Simulation summary

formula & symmetry & system & experiment & theory & result \\
\hline
Sn₃Ge₇Si₂ & No. 8 & - & - & DFT (PBEsol) & E_f 0.08 eV/atom \\
CuTlS₂ & No. 115 & - & CuTlS2 (phase not stated): formation enthalpy -98.6 kJ/mol (298 K, EMF) & PBEsol+D3(BJ) & E_f -0.31 eV/atom \\
NaBe₂Zn₂P₃ & No. 160 & R3m configuration, 67% heteroatomic pairs & - & DFT (PBEsol) & compression modulus 61 GPa \\
ordered Sn₀.₅Ge₀.₂₅Si₀.₂₅ & No. 122 & - & - & BEEF-vdW & E_f 0.10 eV/atom \\